Compound & System & Functional & Remark & Isotropic ⁹¹Zr HFCC [MHz] \\
\hline
m-ZrO$_2$ & Cr$_{\mathrm{Zr}}$, charge -2, spin 2, about C1 symmetry, nucleus: Zr with 7 O at 2.05 to 2.32 Å, 3.52 Å from the atom with the most spin & r2SCAN on HSE06 geometries & hardly checked against measurements for such a metal; the isotropic part is numerically unsure by about 3 MHz; the isotropic part lacks core polarization; in a test radical the isotropic part was over 25% off the all-electron value & -0.70 \\